When Si2TiV4W (space group Pm, #6) is calculated with r2SCAN, the magnetization M is 0.00 μ_B/atom.
When the Mo2Tc (02-21) surface (space group P-3m1, #164) is calculated with r2SCAN+rVV10, the work function φ is 3.94 eV.
We ran r2SCAN on the loellingite As2Fe (010) surface (nonmagnetic calculation) and found that its ionization potential (IP) is 5.15 eV.
We ran anisotropic Eliashberg theory in r2SCAN on ordered Hf0.25Zr0.75N (space group Pm-3m, #221) and found that its Tc within anisotropic Migdal-Eliashberg theory at the r2SCAN level is 13.8 K.